Simulation summary

We ran B2GP-PLYP-D3(BJ)//ωB97X-D3(BJ) on the ReS + S⁺ + 2e⁻ channel in the electron ionization of gas-phase ReS2 (remark: not checked against measurements; a ground state's spin is unsure) and found that its minimum energy thermochemically required for the reaction at 0 K is 15.57 eV.
When the etch step (*N)2(*NH)SiF + H2O(g) → (*N)2SiF(OH)···*NH2 (H2O adding across the Si-N back bond (to *NH); biaxially strained by +2%) on NH2/NH-terminated β-Si3N4(0001) (6.0 NH2/nm², 6.0 NH/nm²) (in-plane cell area of 1.56 nm²) is calculated with HSE06-D3(BJ)//r2SCAN+rVV10 with a ωB97M-V cluster correction (remark: r2SCAN+rVV10 missed its lab check on barriers), the E(TS) − E(adsorbed reactants) is 1.71 eV, the transition state energy ETS referenced to the free reactants is 1.30 eV and the backward barrier is 0.71 eV.